Computed values

DFT (PBE) predicts that a neutral O vacancy (V_O) in a sheet of ZnH2O2 (35-atom simulation cell) (remark: doubtful) has an ionisation energy of 3.7 eV. MACE-MPA-0 (machine-learned potential) predicts that an In-for-Ti substitution (In_Ti) in ScTi3N4 in Pm-3m (on 1 of 12 sublattice sites) has a ΔE_sub of 5.0 eV. DFT (PBEsol) predicts that TiTaGe2Si2 in C2 has an enthalpy of formation of -0.5 eV atom⁻¹. DFT (PBEsol) gives CoPt2Ni in Cmmm an a-axis length of 5.345 Å, a lattice constant b of 14.46 Å and a unit-cell parameter c of 2.672 Å. PBE+D3(BJ) predicts that B2NP in Cm (remark: doubtful: it relaxed to a cell whose proportions differ from the given one's by over 8%) has an atomic volume of 10 Å^3/atom. DFT (PBE) predicts that the (010) HfMoP2 surface in Imm2 (6.8 Å thick) has a surface formation energy of 2.0 J m⁻². HSEsol predicts that the (100) SnSiO4 surface in C2 (5.0 Å thick) (remark: doubtful: the k-points may have missed a band edge, or a crossing of bands) has an electron affinity (EA) of 7.3 eV. DFT (PBE) predicts that a neutral O vacancy (V_O) (next to 6 Sr) in Li2Sr2Mg2O5 in P-3m1 (33-atom simulation cell) has a mean radial shift ⟨Δr⟩ of the defect's first neighbours (negative if inward) of 0.041 Å and a maximum atomic displacement in the host lattice of 0.042 Å. DFT (PBE) gives the (11-20) surface of In4AlN2Sb3 in R3m (6.2 Å film) an ionisation energy of 4.6 eV. revPBE+D3(BJ) gives the (110) surface of InN in F-43m (5.3 Å film) an electron affinity (EA) of 4.3 eV. When InN (P63mc) is measured, the electron affinity is 5.8 eV (approximate value). PET-MAD-S 1.6+D3(BJ) (machine-learned potential) gives BiSb3Te6 in Pm a lowest Γ-point phonon frequency excluding acoustic modes (imaginary reported as negative) of 40.47 cm-1. DFT (PBEsol) predicts that Pb4SSe3 in Pmmm has an a-axis length of 4.274 Å, a lattice constant b of 6.074 Å and a unit-cell parameter c of 8.553 Å. DFT (PBEsol) predicts that the (110) MnFePdNi surface in P4mm (7.6 Å thick) has a mean density of states in a window of roughly ±0.2 eV centred on E_F of 0.754 states/eV per atom, a DOS spin polarization near E_F of -47.82 % and a maximum spin magnetic moment on a single atom of 3.961 μB. DFT (PBEsol) gives the (100) surface of Cd5S2Se2Te in I-4m2 (6.5 Å film) a surface formation energy of 0.4 J m⁻². DFT (PBEsol) gives the (11-20) AlGa2As3 surface in P3m1 (6.0 Å thick) an electron affinity (EA) of 5.0 eV. rev-vdW-DF2 predicts that a two-dimensional crystal of InS in P6_3/mmc (number of layers: 2) has an ionisation energy of 6.3 eV.